DFT results

compound & space group & theory & remark & polycrystalline shear wave velocity [km s⁻¹] & Debye temperature from elastic constants [K] \\
\hline
Al$_3$MnRh$_2$ & P4/mmm & PBEsol & - & 3.721 & 526.0 \\
Cd$_2$MgSeTe$_2$ & Imm2 & PBEsol & - & 1.644 & 174.3 \\
Co$_6$GaSi$_4$Zn & P6/mmm & PBEsol & - & 3.999 & 569.3 \\
KS$_5$Tl & Cm & PBEsol & - & 1.412 & 157.6 \\
BeZnTe2 & Pmn21 & vdW-DF2 & - & 2.309 & 251.4 \\
CaMg$_5$Se$_6$ & Cm & MACE-MPA-0 (machine-learned potential) & - & 2.196 & 241.2 \\
In4P3Sb & I-42m & N12 & - & 2.467 & 272.4 \\
PtRhVW & Pmmm & HSEsol & - & 3.377 & 465.5 \\
Cs$_3$H$_4$RbSe$_4$ & P1 & MACE-MPA-0 (machine-learned potential) & doubtful: it relaxed to a cell whose proportions differ from the given one's by over 8% & 1.176 & 123.3 \\
NiPSc$_2$ & Amm2 & HSE06 & - & 4.084 & 527.6 \\
IrSiTe & P2$_1$/c & PBEsol & - & 2.979 & 368.4 \\
ordered In$_{0.6}$Ga$_{0.4}$P & I-4m2 & PBEsol & - & 2.894 & 336.6 \\